Within MACE-MPA-0 (machine-learned potential), a neutral In vacancy in InBPAs [P3m1] (36-atom cell, from the pure elements) is found to have an E_form of 0.6 eV. Within r²SCAN, Sn2Ge2AsS2Cl [Pm, no. 6] (remark: doubtful: it includes the strain energy of another functional's geometry) is found to have an enthalpy of mixing ΔH_mix from the Pm end members Sn4AsS2Cl and Ge4AsS2Cl of 3.606 meV per atom. Within PET-MAD-S 1.6 (machine-learned potential), the (100) matlockite-type PbFBr surface (10.4-Å-thick slab) is found to have a surface energy γ of 0.3 J m-2. Co3Ni3P4 [Pmm2, no. 25] was studied in GGA-PBE, where its enthalpy of formation equals -0.5 eV atom⁻¹. the (11-20) TiHfCN surface [R3m, no. 160] (4.7-Å-thick slab) was studied in GGA-PBEsol, where its density of states within about 0.2 eV of the Fermi energy equals 0.334 states/eV per atom. The (010) surface of SrCl2 [Pnnm] (16.6 Å film) was studied in r²SCAN+D3(BJ), where its valence band maximum below the vacuum level equals 7.9 eV. Within HSEsol, BiSbO4 (bismuth antimonate) [Cmmm, no. 65] is found to have a calculated energy gap of 1.8 eV. the (110) ordered Sn0.5Si0.5O2 surface [I41/amd, no. 141] (9.3-Å-thick slab) was studied in revPBE+D3(BJ) (remark: doubtful: it includes the strain energy of another functional's geometry), where its surface energy γ equals 1.4 J m-2.